Calculated properties

1. Hg29Li4Mn2Se32 in Cmm2: r2SCAN+rVV10 Young's modulus (Y) 33 GPa
2. Al5BiMg3Te9 in P1: r2SCAN+rVV10 Young's modulus (Y) 43 GPa
3. Be3Cd4S8Zn in Pc: r2SCAN+rVV10 Young's modulus (Y) 83 GPa
4. Ag16Cd7I2Mn2S6Sn7Te24 in Cm: r2SCAN+rVV10 Young's modulus (Y) 33 GPa
5. Al13Ca3Gd9N4O44Si7 in C2: r²SCAN Young's modulus (Y) 273 GPa
6. As2Cd4Cs5I3Te2 in P4/mmm: r²SCAN Young's modulus (Y) 27 GPa
7. CuSb in P63/mmc: r²SCAN Young's modulus (Y) 71 GPa
8. Al2Ni5Pd in P4/mmm: r²SCAN Young's modulus (Y) 240 GPa
9. Sr16Ge3As2Te7 in P1: r2SCAN+rVV10 Young's modulus (Y) 54 GPa
10. BaLaPd4Ra2 in P21/m: r²SCAN Young's modulus (Y) 37 GPa
11. Al38N39V in P31m: r²SCAN Young's modulus (Y) 321 GPa
12. Ca9CdO10 in C2/m: r²SCAN Young's modulus (Y) 191 GPa
13. Ca4O9Ta2 in P21/c: r²SCAN Young's modulus (Y) 196 GPa
14. ordered CdSn0.6Ge0.4N2 in Pna21: r²SCAN Young's modulus (Y) 156 GPa